With r²SCAN with HSE06 band edges, we obtain for B_Pb in Ca2Pb (Pnma, No. 62) (optimal growth conditions for forming the defect) an energy of defect formation with the Fermi level at the gap centre of 1.83 eV.